Simulation summary

| crystal | symmetry | system | theory | remark | IP [eV] |
|---|---|---|---|---|---|
| orthorhombic HfSi2C3 | Imm2 | (100) slab, t_film = 8.0 Å | r2SCAN | - | 4.4 |
| trigonal InAlPSb | P3m1 | (11-20) slab, t_film = 10.6 Å | r2SCAN | - | 5.0 |
| cubic BaMgGe | P2_13 | (110) slab, t_film = 5.1 Å | r2SCAN | - | 2.5 |
| P2WO8 | - | P-site Si (SiP) in a sheet, sublattice concentration 1/6 | HSE06 | doubtful | 11.0 |
| trigonal Y3ScC2Se2 | P3m1 | (11-20) slab, t_film = 5.5 Å | LDA | - | 4.0 |
| monoclinic LaBS3 | P2_1/m | (100) slab, t_film = 10.0 Å | HISS | - | 6.7 |
| double perovskite Ca2FeOsO6 | - | (010) slab, t_film = 11.0 Å | r2SCAN | doubtful: the run may have ended in a false, metastable or unconverged electronic or spin state | 5.0 |
| cubic FrTlCl3 | Fm-3m | (110) slab, t_film = 15.6 Å | PBEsol | - | 5.9 |
| trigonal Cd3ZnS3Te | P3m1 | (11-20) slab, t_film = 6.2 Å | PBEsol | - | 5.7 |
| tetragonal RbLiCl2 | P4/nmm | (100) slab, t_film = 11.8 Å | PBEsol | - | 6.4 |
| monoclinic AgInSeTe | Cc | (010) slab, t_film = 13.3 Å | sX-LDA | - | 6.0 |
| orthorhombic HfSn2SiO8 | Immm | (010) slab, t_film = 9.8 Å | r2SCAN+D3(BJ) | - | 6.8 |
| orthorhombic MgCdS2 | Pna2_1 | (100) slab, t_film = 10.6 Å | r2SCAN | - | 6.5 |
| monoclinic BaSbSe2F | P2_1/c | two-dimensional structure, 2-layer slab | EV93 | - | 5.2 |
| tetragonal GeTe2 | I-42d | (110) slab, t_film = 12.4 Å | HSE06 | - | 5.3 |
| orthorhombic In4AlAsSb4 | Imm2 | (100) slab, t_film = 9.0 Å | PBEsol | - | 4.6 |
| Na2HgF4 | C2/m | (010) surface, 8.5 Å film | BEEF-vdW | - | 6.5 |
| BiGaO3 | Pmc21 | (010) surface, 5.9 Å film | r2SCAN | - | 5.4 |
| LaH2I | R-3m | sheet, 1 layer | rVV10 | - | 6.2 |
| monoclinic InGa2PSb2 | Cm | (010) slab, t_film = 4.2 Å | PBEsol | - | 5.0 |
| rhombohedral RbHS | R3m | (11-20) slab, t_film = 10.3 Å | r2SCAN | - | 4.8 |
| tetragonal AmOCl | P4/nmm | (100) slab, t_film = 7.9 Å | HSEsol | - | 5.6 |
| AcPtI | - | neutral Pt-site vacancy (VPt) in a sheet, 24-atom host supercell | r2SCAN | - | 4.2 |
| cubic IrAsTe | P2_13 | (001) slab, t_film = 6.2 Å | mBEEF | - | 5.2 |
| tetragonal HgZn2SSe2 | I-4m2 | (100) slab, t_film = 6.0 Å | TASK | - | 5.6 |
| CdO | - | slab model of the (101) surface, approximately 10 Å thick | HLE17 | - | 7.1 |
| monoclinic InSnI3 | C2/m | (001) slab, t_film = 11.6 Å | HSE06 | - | 5.8 |
| stibnite Sb2S3 | Pnma | two-dimensional structure, 1-layer-thick film | HSE06@PBE | - | 5.8 |
| monoclinic Ga3P2As | Cc | (010) slab, t_film = 11.7 Å | r2SCAN+D4 | - | 5.4 |
| W2S3Te | - | Se substituting for S (site 2 of 3) in a sheet, 8.33% Se | r2SCAN | doubtful | 6.0 |
| monoclinic PbCdBr2I2 | C2/m | two-dimensional structure, 2-layer slab | r2SCAN+D3(BJ) | - | 6.7 |
| monoclinic Cd3HgS3Se | Cm | (010) slab, t_film = 8.4 Å | r2SCAN | - | 6.2 |